{"formula": "Pt", "sg": "Fm-3m", "case": "free-standing 1.25 nm diameter [100] nanowire, 32 atoms per repeat, 300 K, current along the wire", "xc": "PBEsol + non-self-consistent spin-orbit coupling", "remark": "not checked against measurements", "ballistic conductance [G₀]": 10.5, "ballistic conductance per cross-sectional area [×10¹⁵ S/m²]": 0.662, "ratio to the bulk's ballistic conductance per area": 0.376, "ratio to the bulk's conductivity (at the same constant relaxation time)": 0.147}
{"formula": "C at the Σ5 (310)[001] symmetric tilt grain boundary in bcc Mo", "case": "one solute atom per 0.78 nm²", "xc": "DFT (r2SCAN)", "remark": "only its sign was checked against measurements", "Rice-Wang change in the work of separation per solute atom (negative if embrittling) (solute at its most stable site on either fracture surface) [eV]": -0.26, "change in the work of separation per area (solute at its most stable site on either fracture surface) [J/m²]": -0.05}
{"formula": "substitutional F on the O site in amorphous In-Zn-O (In:Zn = 2:1)", "case": "at an O site originally bonded to In at 2.13 Å, In at 2.17 Å, In at 2.18 Å, In at 2.24 Å, Fermi level at the conduction band minimum, against ½F2 and ½O2", "xc": "hybrid DFT (HSE06)", "remark": "a learned potential made the glass; not checked against measurements; one site in one model", "formation energy (charge +1) [eV]": -1.61}
{"formula": "gas-phase reaction SiI(OMe)3 → SiI(OMe)2 + OMe", "xc": "PBE0-D3(BJ)", "Si-O distance to the leaving ligand in the reactant [Å]": 1.614, "total Wiberg-Mayer bond order to the leaving ligand": 0.80, "relaxed force constant of the bond that breaks [N/m]": 511, "Bader charge on the leaving ligand in the reactant [e]": -0.81, "electronic dissociation energy to unrelaxed fragments [kJ/mol]": 492}
{"formula": "amorphous In-Ga-Zn oxide (In:Ga:Zn = 4:2:3)", "case": "H atom (neighbours Zn at 1.70 Å (which has 3 O), In at 1.98 Å (5 O), In at 2.28 Å (3 O); nearest O at 2.34 and 2.53 Å) at an O vacancy holding one H (charge -1; as H on metal; the missing O was bonded to 2 In and 1 Zn; nearest metals In at 1.7 Å, In at 2.1 Å, Zn at 2.1 Å, In at 3.4 Å and In at 3.5 Å)", "xc": "DFT (r2SCAN)", "remark": "such values missed their lab check, which had only other elements; a learned potential made the glass; metals trap two of the electrons, and in HSE06 such forms are almost never as stable as charge +1", "quadrupole coupling C_Q of ²H [MHz]": 0.046, "field-gradient asymmetry η": 0.74}
{"formula": "amorphous oxide with a metal composition of In:Ga:Zn = 1:1:4", "case": "O atom (bonded to 2 Ga and 1 Zn at 1.84 to 1.96 Å), defect-free, quenched sample 1", "xc": "HSE06 on r2SCAN geometries", "remark": "such values missed their lab check; a learned potential made the glass", "quadrupole coupling C_Q of ¹⁷O [MHz]": 5.67}
{"formula": "the gas-phase dissociative electron attachment e⁻ + SbOBr → SbO⁻ + Br", "xc": "B2GP-PLYP-D3(BJ)//ωB97X-D3(BJ)", "remark": "not checked against measurements", "thermochemical threshold energy at 0 K [eV]": 1.41}
{"formula": "gas-phase dissociative ionization e⁻ + Ru(EtCp) → Ru⁺ + EtCp + 2 e⁻", "xc": "PBE0-D3(BJ)//ωB97X-D3(BJ)", "remark": "not checked against measurements; an atom's spin-orbit lowering may be too small", "thermochemical threshold energy at 0 K [eV]": 10.35}
{"formula": "one Pt atom on free-standing pristine monolayer h-BN, at 2% biaxial tension", "case": "where it lands, in a periodic sheet of 72 atoms", "xc": "r2SCAN+rVV10", "highest filled level relative to the vacuum (on the atom's side) [eV]": -5.47, "lowest empty level relative to the vacuum (on the atom's side) [eV]": -3.32}
{"formula": "one Au atom on free-standing graphene with a single C vacancy under 6% biaxial tensile strain", "xc": "RPBE on r2SCAN+rVV10 geometries", "remark": "the same calculation in r2SCAN+rVV10 missed its lab check", "binding energy (at its deepest site, against the free atom, positive if bound) [eV]": 3.05, "energy relative to the free atom (at the transition state for passing through) [eV]": -2.20, "energy relative to an adatom on the pristine sheet (at its deepest site) [eV]": -3.15, "energy relative to an adatom on the pristine sheet (at the transition state for passing through) [eV]": -2.30}
{"formula": "3C-SiC", "sg": "F-43m", "case": "interstitial N, 3C polytype, charge +2, spin 1/2, about C2v symmetry, nucleus: Si with 4 C at 1.84 to 1.89 Å, 2.65 Å from the atom with the most spin, mean of 2 alike", "xc": "hybrid DFT (HSE06)", "remark": "the isotropic part lacks core polarization", "principal ²⁹Si hyperfine value (smallest in size) [MHz]": -27.5, "principal ²⁹Si hyperfine value (middle in size) [MHz]": -28.3, "principal ²⁹Si hyperfine value (largest in size) [MHz]": -70.5}
{"formula": "gaseous Si(iBu)F2", "case": "name: difluoro(isobutyl)silicon", "xc": "ωB97M-V//ωB97X-D3(BJ)", "adiabatic electron affinity [eV]": 1.79}
{"formula": "HfO2 on Ge(001)", "case": "Hf atom (bonded to 6 O at 1.95 to 2.63 Å; 2.8 Å into the amorphous HfO2 from the interface) in a stack", "xc": "r2SCAN ΔSCF on HSE06 geometries", "remark": "atoms' shifts narrowly missed their lab check; one small model of the interface; the frozen core made Hf's shifts 21% too large in test molecules", "core-level Hf 4f binding-energy shift (relative to the mean line inside the amorphous HfO2) [eV]": -0.22}
{"formula": "zinc-blende Ge0.5Si0.5", "case": "Se atom occupying a Ge lattice site (Se_Ge), in the growth that favours it most, with chemical potentials relative to the elements of -0.77 eV for Se and 0 eV for Ge", "xc": "r2SCAN with HSE06 band edges", "remark": "not checked against measurements", "formation energy with Fermi level at valence band top (charge +2) [eV]": 1.47, "formation energy with Fermi level at valence band top (charge +1) [eV]": 1.82, "formation energy with Fermi level at valence band top (charge 0) [eV]": 2.58, "formation energy with Fermi level in mid gap [eV]": 2.36}
{"formula": "bare Al(111) surface", "case": "O atom (bonded to H and C, and to Al of the surface) of intact adsorbed EtOH, coverage 0.91 per nm²", "xc": "r2SCAN ΔSCF on r2SCAN+rVV10 geometries", "remark": "not checked against measurements", "core-level O 1s binding-energy shift (relative to O bonded to H and C in gaseous EtOH, after adding the adsorbate-free surface's work function) [eV]": -0.55, "initial-state part of the O 1s shift (relative to O bonded to H and C in gaseous EtOH, after adding the adsorbate-free surface's work function) [eV]": 2.67, "final-state (screening) part of the O 1s shift (relative to O bonded to H and C in gaseous EtOH, after adding the adsorbate-free surface's work function) [eV]": -3.22}
{"formula": "Ru substituting for one Ni atom 3.4 Å beneath the (100) surface of ferromagnetic Ni", "xc": "rev-vdW-DF2", "height of Ru above the clean surface's top atoms [Å]": -3.43, "displacement of Ru from the lattice site [Å]": 0.01, "distance from Ru to the nearest Ni [Å]": 2.48, "Bader charge of Ru [e]": -0.03, "change in the slab's magnetic moment [μB]": -0.3, "largest displacement of a host atom [Å]": 0.06}